- Y3RuAl3Sn2 (P-62m), (10-10) surface, 12.4 Å film: HSE06 DOS within ~0.2 eV of E$_F$ 0.271 states/eV per atom